compound  symmetry  method  result
ScCoGe  Pnma  r2SCAN  single-axis rms displacement u_rms (Sc, 298 K) 0.075 Å; single-axis rms displacement u_rms (Co, 298 K) 0.071 Å; single-axis rms displacement u_rms (Ge, 298 K) 0.069 Å
Tl₂SnO₃  No. 62  r2SCAN  single-axis rms displacement u_rms (Tl, 298 K) 0.135 Å; single-axis rms displacement u_rms (Sn, 298 K) 0.079 Å; single-axis rms displacement u_rms (O, 298 K) 0.097 Å
Sr₂Ir(OH)₈  No. 14  r2SCAN  single-axis rms displacement u_rms (Sr, 298 K) 0.094 Å; single-axis rms displacement u_rms (Ir, 298 K) 0.075 Å; single-axis rms displacement u_rms (O, 298 K) 0.105 Å; single-axis rms displacement u_rms (H, 298 K) 0.163 Å
SmPd₂Al₃  No. 191  r2SCAN  single-axis rms displacement u_rms (Sm, 298 K) 0.077 Å; single-axis rms displacement u_rms (Pd, 298 K) 0.081 Å; single-axis rms displacement u_rms (Al, 298 K) 0.084 Å
ZnFe₂F₆  No. 136  r²SCAN+U  single-axis rms displacement u_rms (Zn, 298 K) 0.086 Å; single-axis rms displacement u_rms (Fe, 298 K) 0.083 Å; single-axis rms displacement u_rms (F, 298 K) 0.110 Å
CuPdO₂  No. 53  r2SCAN  single-axis rms displacement u_rms (Cu, 298 K) 0.079 Å; single-axis rms displacement u_rms (Pd, 298 K) 0.069 Å; single-axis rms displacement u_rms (O, 298 K) 0.079 Å
Co₇NiSi₁₆  No. 225  r2SCAN  single-axis rms displacement u_rms (Co, 298 K) 0.062 Å; single-axis rms displacement u_rms (Ni, 298 K) 0.065 Å; single-axis rms displacement u_rms (Si, 298 K) 0.067 Å
beta-MgPd₃  No. 221  r2SCAN  single-axis rms displacement u_rms (Mg, 298 K) 0.094 Å; single-axis rms displacement u_rms (Pd, 298 K) 0.084 Å
Ba(OH)Br·2H₂O  No. 129  r²SCAN+rVV10  single-axis rms displacement u_rms (Ba, 298 K) 0.114 Å; single-axis rms displacement u_rms (O, 298 K) 0.136 Å; single-axis rms displacement u_rms (H, 298 K) 0.188 Å; single-axis rms displacement u_rms (Br, 298 K) 0.128 Å
SrNp₂F₁₂  No. 140  r2SCAN  single-axis rms displacement u_rms (Sr, 298 K) 0.099 Å; single-axis rms displacement u_rms (Np, 298 K) 0.097 Å; single-axis rms displacement u_rms (F, 298 K) 0.146 Å
CeB₂C  No. 166  r2SCAN  single-axis rms displacement u_rms (Ce, 298 K) 0.059 Å; single-axis rms displacement u_rms (B, 298 K) 0.069 Å; single-axis rms displacement u_rms (C, 298 K) 0.068 Å
Y₂CBr₂  No. 166  r²SCAN+rVV10  single-axis rms displacement u_rms (Y, 298 K) 0.081 Å; single-axis rms displacement u_rms (C, 298 K) 0.089 Å; single-axis rms displacement u_rms (Br, 298 K) 0.098 Å
Zn₄P₆N₁₂Te  No. 217  r2SCAN  single-axis rms displacement u_rms (Zn, 298 K) 0.076 Å; single-axis rms displacement u_rms (P, 298 K) 0.053 Å; single-axis rms displacement u_rms (N, 298 K) 0.066 Å; single-axis rms displacement u_rms (Te, 298 K) 0.078 Å
gallium(II) sulfide  No. 166  r²SCAN+rVV10  single-axis rms displacement u_rms (Ga, 298 K) 0.100 Å; single-axis rms displacement u_rms (S, 298 K) 0.099 Å
Zr2Pd2GaBi  I-42d  r2SCAN  single-axis rms displacement u_rms (Zr, 298 K) 0.071 Å; single-axis rms displacement u_rms (Pd, 298 K) 0.075 Å; single-axis rms displacement u_rms (Ga, 298 K) 0.081 Å; single-axis rms displacement u_rms (Bi, 298 K) 0.071 Å
Mg₂Cd₃Se₅  No. 119  r²SCAN+rVV10  single-axis rms displacement u_rms (Mg, 298 K) 0.129 Å; single-axis rms displacement u_rms (Cd, 298 K) 0.141 Å; single-axis rms displacement u_rms (Se, 298 K) 0.122 Å
Sc₅Sn₃  No. 193  r2SCAN  single-axis rms displacement u_rms (Sc, 298 K) 0.087 Å; single-axis rms displacement u_rms (Sn, 298 K) 0.081 Å
Y₆PdBr₁₀  No. 2  r²SCAN+rVV10  single-axis rms displacement u_rms (Y, 298 K) 0.112 Å; single-axis rms displacement u_rms (Pd, 298 K) 0.095 Å; single-axis rms displacement u_rms (Br, 298 K) 0.146 Å
Rb2P2S6  Immm  r²SCAN+rVV10  single-axis rms displacement u_rms (Rb, 298 K) 0.169 Å; single-axis rms displacement u_rms (P, 298 K) 0.139 Å; single-axis rms displacement u_rms (S, 298 K) 0.161 Å
K2MnO4  Pnma  r²SCAN+U  single-axis rms displacement u_rms (K, 298 K) 0.145 Å; single-axis rms displacement u_rms (Mn, 298 K) 0.110 Å; single-axis rms displacement u_rms (O, 298 K) 0.168 Å
Ba₂AgO₂F  No. 166  r2SCAN  single-axis rms displacement u_rms (Ag, 298 K) 0.148 Å; single-axis rms displacement u_rms (Ba, 298 K) 0.126 Å; single-axis rms displacement u_rms (O, 298 K) 0.136 Å; single-axis rms displacement u_rms (F, 298 K) 0.165 Å
Ni₃Sn  No. 194  r2SCAN  single-axis rms displacement u_rms (Ni, 298 K) 0.076 Å; single-axis rms displacement u_rms (Sn, 298 K) 0.066 Å
HfVGe  No. 139  r2SCAN  single-axis rms displacement u_rms (Hf, 298 K) 0.061 Å; single-axis rms displacement u_rms (V, 298 K) 0.068 Å; single-axis rms displacement u_rms (Ge, 298 K) 0.062 Å
potassium nitrate-IV  -  r2SCAN  single-axis rms displacement u_rms (K, 298 K) 0.170 Å; single-axis rms displacement u_rms (N, 298 K) 0.157 Å; single-axis rms displacement u_rms (O, 298 K) 0.209 Å